formula, symmetry, method, remark, result
rosiaite-type CaSb₂O₆, -, r²SCAN, -, lattice thermal conductivity along a at 300 K by the Boltzmann equation in r2SCAN 16.06 W/(m K); lattice thermal conductivity along b at 300 K by the Boltzmann equation in r2SCAN 16.06 W/(m K); lattice thermal conductivity along c at 300 K by the Boltzmann equation in r2SCAN 6.28 W/(m K); free path beyond which half of the heat is carried at 300 K by the Boltzmann equation in r2SCAN 42.4 nm; mean lattice thermal conductivity with one isotope of each element at 300 K by the Boltzmann equation in r2SCAN 12.95 W/(m K); share of the heat-carrying phonons' scattering that is by four-phonon collisions at 300 K by the Boltzmann equation in r2SCAN 3.8 %
SrPo, Fm-3m, r²SCAN, -, lattice thermal conductivity along a at 300 K by the Boltzmann equation in r2SCAN 6.28 W/(m K); lattice thermal conductivity along b at 300 K by the Boltzmann equation in r2SCAN 6.28 W/(m K); lattice thermal conductivity along c at 300 K by the Boltzmann equation in r2SCAN 6.28 W/(m K); free path beyond which half of the heat is carried at 300 K by the Boltzmann equation in r2SCAN 31.1 nm; mean lattice thermal conductivity with one isotope of each element at 300 K by the Boltzmann equation in r2SCAN 6.29 W/(m K); share of the heat-carrying phonons' scattering that is by four-phonon collisions at 300 K by the Boltzmann equation in r2SCAN 14.9 %
YInO₃, P6₃cm, r²SCAN, -, lattice thermal conductivity along a at 300 K by the Boltzmann equation in r2SCAN 12.12 W/(m K); lattice thermal conductivity along b at 300 K by the Boltzmann equation in r2SCAN 12.12 W/(m K); lattice thermal conductivity along c at 300 K by the Boltzmann equation in r2SCAN 13.32 W/(m K); free path beyond which half of the heat is carried at 300 K by the Boltzmann equation in r2SCAN 104.9 nm; mean lattice thermal conductivity with one isotope of each element at 300 K by the Boltzmann equation in r2SCAN 12.63 W/(m K); share of the heat-carrying phonons' scattering that is by four-phonon collisions at 300 K by the Boltzmann equation in r2SCAN 3.0 %
Cu₂BeSiTe₄, I4̄2m, r2SCAN+rVV10, -, lattice thermal conductivity along a at 300 K by the Boltzmann equation in r2SCAN 15.83 W/(m K); lattice thermal conductivity along b at 300 K by the Boltzmann equation in r2SCAN 15.83 W/(m K); lattice thermal conductivity along c at 300 K by the Boltzmann equation in r2SCAN 12.27 W/(m K); free path beyond which half of the heat is carried at 300 K by the Boltzmann equation in r2SCAN 178.8 nm; mean lattice thermal conductivity with one isotope of each element at 300 K by the Boltzmann equation in r2SCAN 15.21 W/(m K); share of the heat-carrying phonons' scattering that is by four-phonon collisions at 300 K by the Boltzmann equation in r2SCAN 14.6 %
ordered Ge₀.₇₅Si₀.₂₅, P4̄m2, r²SCAN, -, lattice thermal conductivity along a at 300 K by the Boltzmann equation in r2SCAN 58.14 W/(m K); lattice thermal conductivity along b at 300 K by the Boltzmann equation in r2SCAN 58.14 W/(m K); lattice thermal conductivity along c at 300 K by the Boltzmann equation in r2SCAN 48.33 W/(m K); free path beyond which half of the heat is carried at 300 K by the Boltzmann equation in r2SCAN 438.0 nm; mean lattice thermal conductivity with one isotope of each element at 300 K by the Boltzmann equation in r2SCAN 64.08 W/(m K); share of the heat-carrying phonons' scattering that is by four-phonon collisions at 300 K by the Boltzmann equation in r2SCAN 7.0 %
AgIn₃P₂Se₂, P4̄m2, r2SCAN+rVV10, -, lattice thermal conductivity along a at 300 K by the Boltzmann equation in r2SCAN 2.12 W/(m K); lattice thermal conductivity along b at 300 K by the Boltzmann equation in r2SCAN 2.12 W/(m K); lattice thermal conductivity along c at 300 K by the Boltzmann equation in r2SCAN 0.65 W/(m K); free path beyond which half of the heat is carried at 300 K by the Boltzmann equation in r2SCAN 10.5 nm; mean lattice thermal conductivity with one isotope of each element at 300 K by the Boltzmann equation in r2SCAN 1.64 W/(m K); share of the heat-carrying phonons' scattering that is by four-phonon collisions at 300 K by the Boltzmann equation in r2SCAN 34.6 %
Ag₂BeGeO₄, I4̄, r²SCAN, -, lattice thermal conductivity along a at 300 K by the Boltzmann equation in r2SCAN 1.94 W/(m K); lattice thermal conductivity along b at 300 K by the Boltzmann equation in r2SCAN 1.94 W/(m K); lattice thermal conductivity along c at 300 K by the Boltzmann equation in r2SCAN 1.25 W/(m K); free path beyond which half of the heat is carried at 300 K by the Boltzmann equation in r2SCAN 3.8 nm; mean lattice thermal conductivity with one isotope of each element at 300 K by the Boltzmann equation in r2SCAN 1.71 W/(m K); share of the heat-carrying phonons' scattering that is by four-phonon collisions at 300 K by the Boltzmann equation in r2SCAN 32.6 %
ordered InSb₀.₅P₀.₅, R3m, r²SCAN, "without scattering by electrons; metallic, and in good metals electrons carry most of the heat; the lattice part leaves out scattering by electrons, so may be too high", lattice thermal conductivity along a at 300 K by the Boltzmann equation in r2SCAN 13.95 W/(m K); lattice thermal conductivity along b at 300 K by the Boltzmann equation in r2SCAN 13.95 W/(m K); lattice thermal conductivity along c at 300 K by the Boltzmann equation in r2SCAN 11.26 W/(m K); mean lattice thermal conductivity with one isotope of each element at 300 K by the Boltzmann equation in r2SCAN 13.12 W/(m K); lattice thermal conductivity in its best direction at 300 K by the Boltzmann equation in r2SCAN 13.95 W/(m K)